Computed values

Compound & Method & Remark & Result \\
\hline
amorphous Ga94Hf6 oxide & r²SCAN+rVV10 & a learned potential made the glass & high-frequency relative permittivity (ε∞) 3.67; relative permittivity εr (static) 12.2 \\
amorphous Ge36Sb18Si15Se31 & r²SCAN+rVV10 & a learned potential made the glass; this method failed its lab check; its conductivities tend to be low & AF thermal conductivity at 100 K 0.166 W m-1 K-1; AF thermal conductivity at 150 K 0.178 W m-1 K-1; AF thermal conductivity at 200 K 0.183 W m-1 K-1; AF thermal conductivity at 250 K 0.185 W m-1 K-1; AF thermal conductivity at 400 K 0.188 W m-1 K-1; AF thermal conductivity at 500 K 0.189 W m-1 K-1 \\
amorphous Sn71Ga16Zn13 oxide & r²SCAN+rVV10 & a learned potential made the glass & vibrational specific heat (harmonic, T = 100 K) 0.167 kJ/(kg K); vibrational specific heat (harmonic, T = 150 K) 0.249 kJ/(kg K); vibrational specific heat (harmonic, T = 200 K) 0.313 kJ/(kg K); vibrational specific heat (harmonic, T = 250 K) 0.361 kJ/(kg K); vibrational specific heat (harmonic, T = 300 K) 0.396 kJ/(kg K); vibrational specific heat (harmonic, T = 400 K) 0.442 kJ/(kg K) \\
glassy hafnium aluminum scandium oxynitride (Al/(Hf+Al+Sc) = 0.17, Sc/(Hf+Al+Sc) = 0.09, N/(N+O) = 0.17) & DFT (r2SCAN) & a learned potential made the glass & DC dielectric constant 19.271 \\